PbCl2-type BaBr₂, (001) slab, thickness t = 14.8 Å by PBEsol+D3(BJ) -> conduction band minimum below the vacuum level 1.47 eV